Computed values

formula & space group & system & theory & remark & result \\
\hline
L10 GaTi & - & - & SCAN & without LO-TO splitting & highest zone-center phonon frequency 261 cm⁻¹ \\
KLaO₆Ti₂ & P4/mmm & - & LDA & - & mean electron effective mass 0.54 electron masses \\
PbTiO3 & Amm2 & -1% biaxial strain in the (001) plane & GW (G0W0 from PBE) & - & calculated smallest direct gap 4.418 eV \\
ordered GaAs₀.₂₅Sb₀.₅P₀.₂₅ & Pm & - & PBE & - & lowest optical phonon at the zone centre (negative if imaginary) 39.94 cm⁻¹ \\